Calculated properties

When the reaction C4H11O3Si* + H* → C4H10 + H2O3Si* at a full inhibitor layer of butyltrihydroxysilane (bound by Si(nBu)(OH)3 + OH* → SiC4H11O3* + H2O; 4.2 per nm²) on a-HfO₂ with an OH site density of 6.7 sites/nm² (1.19 nm² cell) is calculated with transition-state theory on rev-vdW-DF2//r²SCAN+rVV10 (remark: r2SCAN+rVV10 missed its lab check on layers' densities and losses; a higher saddle may lie on the way; one patch of a glass that a learned potential made; other bonds change too; with estimated vibrations), the common logarithm of the forward-reaction rate coefficient in s⁻¹ at 250 °C is -12.0.

We ran transition-state theory on optB88-vdW//r²SCAN+rVV10 on the reaction C2H5O* → C2H4O + H* at a full inhibitor layer of ethanol (bound by EtOH → C2H5O* + ½ H2; 6.7 per nm²) on TiN(100) (clean surface) (1.78 nm² cell) (remark: r2SCAN+rVV10 missed its lab check on layers' densities and losses; a structure isn't fully relaxed; an approximate top, which may be no true saddle; the reference surface relaxed to a lower form; the saddle may be that of another motion; with estimated vibrations) and found that its common logarithm of the forward-reaction rate coefficient in s⁻¹ at 250 °C is -12.7.

We ran transition-state theory on optB88-vdW//r²SCAN+rVV10 on the reaction C2H3O2* → C2H3O* + O* at a full inhibitor layer of acetic acid (bound by AcOH → C2H3O2* + ½ H2; 5.2 per nm²) on distorted bare cubic TaN(100) surface (1.54 nm² cell) (remark: r2SCAN+rVV10 missed its lab check on layers' densities and losses; a structure isn't fully relaxed; the ideal slab's distortion is peculiar to this cell; with estimated vibrations) and found that its common logarithm of the forward-reaction rate coefficient in s⁻¹ at 250 °C is -5.3.

When the reaction C4H9S* → C4H9* + S* at a full inhibitor layer of butanethiol (bound by BuSH + OH* → C4H9S* + H2O; 3.8 per nm²) on disordered RuO2 layer on Ru(0001), with 3.8 OH per nm² (a model of ruthenium's native oxide) (1.57 nm² cell) is calculated with transition-state theory on rev-vdW-DF2//r²SCAN+rVV10 (remark: r2SCAN+rVV10 missed its lab check on layers' densities and losses; its electronic state is in doubt; one patch of a glass that a learned potential made; with estimated vibrations), the common logarithm of the forward-reaction rate coefficient in s⁻¹ at 250 °C is 0.9.

When the reaction C3H7O* → C3H6O + H* at a full inhibitor layer of isopropanol (bound by iPrOH → C3H7O* + ½ H2; 4.0 per nm²) on pristine W(110) (1.48 nm² cell) is calculated with transition-state theory on rev-vdW-DF2//r²SCAN+rVV10 (remark: r2SCAN+rVV10 missed its lab check on layers' densities and losses; with estimated vibrations), the common logarithm of the forward-reaction rate coefficient in s⁻¹ at 250 °C is 4.5.

When the reaction C8H11O2Si* + H* → C6H6 + C2H6O2Si* at a full inhibitor layer of trimethoxy(phenyl)silane (bound by SiPh(OMe)3 + H* → SiC8H11O2* + CH4O; 1.8 per nm²) on a-Al₂O₃ with an OH site density of 7.2 sites/nm² (1.11 nm² cell) is calculated with transition-state theory on HSE06-D3(BJ)//r²SCAN+rVV10 (remark: r2SCAN+rVV10 missed its lab check on layers' densities and losses; one patch of a glass that a learned potential made; the slab has a lower form; with estimated vibrations), the common logarithm of the forward-reaction rate coefficient in s⁻¹ at 250 °C is -3.1.

When the reaction C8H18O3P* → C8H17* + HO3P* at a full inhibitor layer of octylphosphonic acid (bound by OctPO3H2 → PC8H18O3* + ½ H2; 5.7 per nm²) on pristine Ru(0001) (1.57 nm² cell) is calculated with transition-state theory on rev-vdW-DF2//r²SCAN+rVV10 (remark: r2SCAN+rVV10 missed its lab check on layers' densities and losses; with estimated vibrations), the common logarithm of the forward-reaction rate coefficient in s⁻¹ at 250 °C is -14.2.